Calculations on monoclinic AsP<sub>2</sub>SeY<sub>4</sub> (P2/m, no. 10) with DFT (PBEsol) yield a bulk modulus of 89 GPa.
Calculations on BaInN (P4/nmm) with DFT (PBEsol) yield a bulk modulus of 54 GPa.